Simulation summary

| Compound | Symmetry | Functional | Result |
|---|---|---|---|
| CsPdSe | C2/m | r²SCAN+rVV10 | electric field gradient V_zz at Cs -4.51 ×10²¹ V/m²; EFG asymmetry parameter η at the Cs site 0.40; magnitude of the Cs quadrupole coupling constant 0.374 MHz; highest Cs NQR frequency 0.079 MHz; electric field gradient V_zz at Se -26.6 ×10²¹ V/m²; EFG asymmetry parameter η at the Se site 0.11 |
| HgMn(SeCN)4 | I-4 | r²SCAN+SOC | MCA constant 0.012 MJ/m³; magneto-crystalline anisotropy energy E_MCA 0.024 meV per magnetic atom |